crystal	symmetry	system	functional	remark	vacuum work function [eV]
SnAgNi2	No. 40	(100) surface plane, thickness t = 8.8 Å	DFT (LDA)	-	4.95
Sc4InSnC2	P-6m2	(11-20) surface, 5.0 Å film	AM05	-	2.89
Bi3AsSe2	No. 15	(010) surface plane, thickness t = 13.8 Å	HISS	-	3.45
Y4AuCu2Zn	R-3m	(10-10) surface, 7.1 Å film	DFT-HSE06	-	3.09
IrLaSbO	No. 129	(100) surface plane, thickness t = 10.5 Å	DFT-r2SCAN	doubtful	3.55
Zr2Se3Te	C2/m	sheet, 2 layers	vdW-DF-C09	-	5.18
Mn2CoAl2B2	Cmmm	(100) surface, 5.7 Å film	DFT-HSE06	doubtful: the cells may differ in a second way, such as a distortion that only some of them made, so their differences needn't come from the stated change	4.15
Zn2Ag3Mg3	No. 71	(010) surface plane, thickness t = 11.2 Å	DFT-r2SCAN	-	4.12
AlRhIrMg	No. 216	(110) surface plane, thickness t = 4.3 Å	DFT-HSE06	-	4.43
Al3Au4	No. 139	(110) surface plane, thickness t = 12.2 Å	SCAN+rVV10	-	4.90
ZnRu2Y3	No. 123	(101) surface plane, thickness t = 12.9 Å	GAM	-	3.37
W5As4	No. 87	(110) surface plane, thickness t = 13.6 Å	DFT-HSE06	-	4.13
CuLuAs2	No. 129	(100) surface plane, thickness t = 3.8 Å	vdW-DF	doubtful	4.33
AlZnCuCa	No. 160	(11-20) surface plane, thickness t = 6.4 Å	r²SCAN+D3(BJ)	-	4.02
Cu5Au	No. 65	(100) surface plane, thickness t = 11.0 Å	mBEEF	-	4.72
Zn2Cu4Y3	No. 12	(010) surface plane, thickness t = 8.5 Å	DFT-PBEsol	-	3.66